At the PBEsol on HSE06 geometries level, a vacancy of Ga next to a vacancy of N in wurtzite GaN (P63mc) (charge +1, spin 1/2, about C1 symmetry, nucleus: Ga with 4 N at 1.93 to 1.95 Å, 1.93 Å from the atom with the most spin) shows a ⁶⁹Ga quadrupolar coupling constant CQ of 7.28 MHz and an integrated spin magnetization in the atom's Voronoi volume of 0.001 electrons.